Formula, Symmetry, System, Theory, Remark, Result
HfZrO4, Pc, "Ta on Hf's site, polar orthorhombic phase, Hf and Zr in alternate (001) planes, charge -1, spin 1, about C1 symmetry, nucleus: O with 1 Hf at 2.02 Å, 1 Zr at 2.08 Å and 1 Ta at 2.17 Å, 2.17 Å from the atom with the most spin", PBEsol on HSE06 geometries, -, isotropic ¹⁷O hyperfine coupling a 0.02 MHz; axial ¹⁷O hyperfine coupling b (A∥ = a + 2b) 1.22 MHz; quadrupole coupling eQVzz/h of ¹⁷O 1.65 MHz; net spin on the atom (in its Voronoi cell) 0.066 electrons
θ-Al₂O₃, C2/m, "Mg_Al-Mg_Al, charge 0, spin 1, on the Al site with 6 O at a mean 1.93 Å and the Al site with 6 O at a mean 1.93 Å, about Ci symmetry, nucleus: O with 2 Al at 1.71 to 1.73 Å and 1 Mg at 1.96 Å, 2.85 Å from the atom with the most spin, mean of 2 alike", PBEsol on HSE06 geometries, -, isotropic ¹⁷O hyperfine coupling a -1.81 MHz; axial ¹⁷O hyperfine coupling b (A∥ = a + 2b) -4.35 MHz; quadrupole coupling eQVzz/h of ¹⁷O 2.04 MHz; net spin on the atom (in its Voronoi cell) 0.060 electrons
m-HfO₂, -, "In_Hf-In_Hf, charge -1, spin 1/2, about C1 symmetry, nucleus: O with 3 Hf at 2.04 to 2.15 Å, 2.74 Å from the atom with the most spin", PBEsol on HSE06 geometries, this charge is never the stable one, isotropic ¹⁷O hyperfine coupling a -6.28 MHz; axial ¹⁷O hyperfine coupling b (A∥ = a + 2b) -12.6 MHz; quadrupole coupling eQVzz/h of ¹⁷O -1.31 MHz; net spin on the atom (in its Voronoi cell) 0.080 electrons
monoclinic ZrO2, P21/c, "Ti on Zr's site next to a vacancy of O, charge 0, spin 1, on the O site with 3 Zr at a mean 2.09 Å, about C1 symmetry, nucleus: O with 4 Zr at 2.10 to 2.28 Å, 4.92 Å from the atom with the most spin", HSE06, -, isotropic ¹⁷O hyperfine coupling a -2.91 MHz; axial ¹⁷O hyperfine coupling b (A∥ = a + 2b) -0.58 MHz; net spin on the atom (in its Voronoi cell) 0.008 electrons; net s spin on the atom (in its PAW sphere) 0.001 electrons; net p spin on the atom (in its PAW sphere) 0.004 electrons
rutile TiO₂, -, "Mn_Ti, charge -1, spin 2, about D2h symmetry, nucleus: O with 3 Ti at 1.95 Å, 4.55 Å from the atom with the most spin, mean of 2 alike", PBEsol on HSE06 geometries, -, isotropic ¹⁷O hyperfine coupling a -0.21 MHz; axial ¹⁷O hyperfine coupling b (A∥ = a + 2b) -0.23 MHz; quadrupole coupling eQVzz/h of ¹⁷O 0.79 MHz; net spin on the atom (in its Voronoi cell) 0.005 electrons
hexagonal La2O3, P-3m1, "F on O's site next to Si on La's site, charge +1, spin 1/2, on the O site with 6 La at a mean 2.73 Å, about C1 symmetry, nucleus: O with 4 La at 2.32 to 2.43 Å, 4.57 Å from the atom with the most spin", DD-PBE0 on HSE06 geometries, this charge is never the stable one; the cell is far too small for this state, isotropic ¹⁷O hyperfine coupling a -2.47 MHz; axial ¹⁷O hyperfine coupling b (A∥ = a + 2b) -4.28 MHz; quadrupole coupling eQVzz/h of ¹⁷O 0.98 MHz; net spin on the atom (in its Voronoi cell) 0.080 electrons
α-quartz SiO2, P3221, "P on Si's site next to S on O's site, charge 0, spin 1/2, about C1 symmetry, nucleus: O with 1 P at 1.59 Å and 1 Si at 1.63 Å, 1.59 Å from the atom with the most spin", DD-PBE0 on HSE06 geometries, this charge is never the stable one, isotropic ¹⁷O hyperfine coupling a -18.0 MHz; axial ¹⁷O hyperfine coupling b (A∥ = a + 2b) -2.25 MHz; quadrupole coupling eQVzz/h of ¹⁷O -7.78 MHz; net spin on the atom (in its Voronoi cell) 0.013 electrons
HfSiO₄, I4₁/amd, "F_O-Ti_Hf, charge 0, spin 1/2, about Cs symmetry, nucleus: O with 1 Si at 1.63 Å, 1 Ti at 2.11 Å and 1 Hf at 2.25 Å, 2.11 Å from the atom with the most spin, mean of 2 alike", HSE06, -, isotropic ¹⁷O hyperfine coupling a 4.40 MHz; axial ¹⁷O hyperfine coupling b (A∥ = a + 2b) -0.44 MHz; net spin on the atom (in its Voronoi cell) 0.001 electrons; net s spin on the atom (in its PAW sphere) -0.001 electrons; net p spin on the atom (in its PAW sphere) -0.004 electrons